First-principles data

trigonal AuAgCl6 (space group P312), +0.75% isotropic strain within the (0001) plane by DFT-HSE06 => theoretical band gap 1.24 eV